| Crystal | Symmetry | Case | experiment | Method | Remark | Surface energy σ [J m-2] |
|---|---|---|---|---|---|---|
| Ge1 In2 Te1 | I-42d | (1 0 2) surface plane | - | DFT-r2SCAN | - | 0.49 |
| Pd3AgBi | P21/m | (112) surface | - | r²SCAN+rVV10 | - | 1.29 |
| Ba1 In6 Pd1 | P4/mmm | (1 0 2) surface plane | - | DFT-r2SCAN | - | 0.63 |
| O12 Sb1 Sc6 | R-3 | (0001) surface plane | - | DFT-r2SCAN | - | 0.88 |
| alpha-Si₃N₄ | - | (11-20) surface plane | Si3N4 (phase not stated): mean surface energy 1.8 J/m² (powder, clean, not oxidised) | r²SCAN+rVV10 | may be polar | 2.90 |
| hP12-WB₂ | P6₃/mmc | (10-13) surface plane | - | DFT-r2SCAN | - | 2.50 |
| Mg2ZnP2 | P3m1 | (10-12) surface | - | r²SCAN+rVV10 | - | 0.88 |
| TaNi2 | I4/mmm | (110) surface, no spin | - | DFT-r2SCAN | - | 2.32 |
| Cu2 Ge1 S3 Te1 Zn1 | Cm | (2 0 -1) surface plane | - | r²SCAN+rVV10 | may be polar | 0.61 |
| F6 H6 O2 Ti1 | P4₁2₁2 | (1 1 1) surface plane | - | r²SCAN+rVV10 | - | 0.22 |
| cotunnite-type SrH₂ | Pnma | (1 1 1) surface plane | - | r²SCAN+rVV10 | - | 0.68 |
| Ni4 Pd5 | Immm | (0 1 1) surface plane | - | r²SCAN+rVV10 | - | 1.77 |
| Ge1 Si2 Ti5 | I4/mcm | (1 0 3) surface plane | - | DFT-r2SCAN | - | 2.14 |
| Ta2Fe3Ga | P63/mmc | (10-12) surface | - | DFT-r2SCAN | - | 2.81 |
| O5 S1 Sn1 | C2/c | (1 0 0) surface plane | - | DFT-r2SCAN | - | 0.50 |
| Co3 Ni7 | C2/m | (3 1 0) surface plane | - | DFT-r2SCAN | - | 2.45 |